compound & system & theory & remark & harmonic frequency [1/cm] \\
\hline
SiO$_2$(101) (α-cristobalite, 4.9 single silanols/nm²) & band of the bend of OH bonded to Si (the highest in wavenumber of 3 such; one mode per cell) at the reacting site after the step O-SiH2I* + H2O → O-SiH2(OH)* + HI (earlier: SiH2I2 binds at O-H and loses I as HI), A$_{cell}$ = 1.6 nm² & PBEsol & such values missed their lab check in r2SCAN+rVV10; the product may have lower forms & 1139 \\